DFT results

α-cristobalite SiO<sub>2</sub>(101) surface with 4.9 single silanol groups per nm², C atom (in C8H17FeN2; bonded to 3 H and C; C-C 1.50 Å) of the adsorbed product of the step O-H* + Fe(iPr-amd)2 → O-Fe(iPr-amd)* + HiPr-amd (iPr-amd = N,N'-diisopropylacetamidinato), surface coverage 0.61 nm⁻²; PBEsol ΔSCF on r²SCAN+rVV10 geometries (remark: not checked against measurements; the product may have lower forms; less sure, as electrons probably drifted into a level that the hole pulls down); ΔE<sub>B</sub>(C 1s) relative to C bound to 4 H in CH<sub>4</sub>(g) -0.09 eV
a-Al<sub>2</sub>O<sub>3</sub> (7.2 OH/nm²), C atom (bonded to 2 H and 2 C; one of 2 alike) of intact adsorbed BuOH, surface coverage 0.90 nm⁻²; PBEsol ΔSCF on r²SCAN+rVV10 geometries (remark: not checked against measurements; one small patch, and a learned potential made the glass; the surface is metastable, as it has a lower form); core-level C 1s binding-energy shift (relative to C bonded to 2 H and 2 C in gaseous BuOH, a mean over 2 such atoms) -0.15 eV